Simulation summary

When the (0001) dhcp Co surface (space group P6_3/mmc) (4.0 Å film) is calculated with DFT-PBEsol, the magnetic moment is 1.69 μB/atom.
When a (110) film of Cs (about 8 Å thick, with Ba for the outermost Cs) is calculated with r2SCAN+D3(BJ), the density of states within about 0.2 eV of the Fermi energy is 1.769 states/eV per atom.